{"formula": "Si(100)-(2×1), with one OH and one H on each dimer, and every OH on the same side of the row versus methylated amorphous SiO2 (a model of SiOCH), with 2.8 Si-CH3 and 1.4 OH per nm²", "case": "initial uptake of bis(ethylcyclopentadienyl)ruthenium after the inhibitor (dimethylamino)trimethylsilane (100 Pa; a layer with a one-molecule gap in each cell wherever it stays, which leaves SiOCH with none), precursor at 10 Pa", "xc": "transition-state theory on HSE06-D3(BJ)//r2SCAN+rVV10 (no better than guessing on published processes)", "remark": "r2SCAN+rVV10 missed its lab check on sticking probabilities; first steps on ideal surfaces, not a film's selectivity; one patch of a glass that a learned potential made; the limits are for a further step that takes 1 s or no time; the slab may have a lower form; this approach missed its lab check on selectivity; uptake on SiOCH may be too high", "lower limit of log10 of the uptake rate on hydroxylated Si over that on SiOCH (150 °C)": -20.1, "upper limit of log10 of the uptake rate on hydroxylated Si over that on SiOCH (150 °C)": -16.8}